1. gaseous VF3, name: vanadium trifluoride: ωB97M-V//ωB97X-D3(BJ) weight of V-centered 3d orbitals in the relaxed anion's excess-electron orbital 72 %, weight of V-centered 4s orbitals in the relaxed anion's excess-electron orbital 26 %, r_rms of the extra electron's orbital in the relaxed anion 1.4 Å
2. gaseous VO(OiPr)2, name: diisopropoxooxovanadium: ωB97M-V//ωB97X-D3(BJ) weight of V-centered 3d orbitals in the relaxed anion's excess-electron orbital 81 %, weight of O-centered 2p orbitals in the relaxed anion's excess-electron orbital 15 %, r_rms of the extra electron's orbital in the relaxed anion 1.2 Å